First-principles data

When SnCu$_2$RhSc$_4$ in R$\bar{3}$m, rhombohedral is calculated with DFT-PBEsol, the density of states within about 0.2 eV of the Fermi level is 0.765 states/eV per atom. We ran DFT (LDA) on AlMn$_5$ in Cmmm, orthorhombic and found that its density of states within about 0.2 eV of the Fermi level is 1.204 states/eV per atom, its spin polarisation near the Fermi level is 50.62 % and its largest spin moment on one atom is 2.282 μB.